Calculated properties

Formula & System & Theory & Remark & +2/0 CTL referenced to the VBM of amorphous Al$_2$O$_3$ [eV] & E$_{CBM}$(a-Al$_2$O$_3$) − ε(+2/0) [eV] & +2/0 CTL referenced to the VBM of amorphous SiO$_2$ [eV] & E$_{CBM}$(a-SiO$_2$) − ε(+2/0) [eV] \\
\hline
O vacancy near the amorphous Al$_2$O$_3$/amorphous SiO$_2$ interface & at a depth of 2.1 Å in amorphous Al$_2$O$_3$ from interface 1, 3-fold coordinated by Al & HSE & one site in one model; an unsure charge correction; a lower structure may be missing; this method missed its lab check & 3.87 & 1.57 & 4.39 & 3.08 \\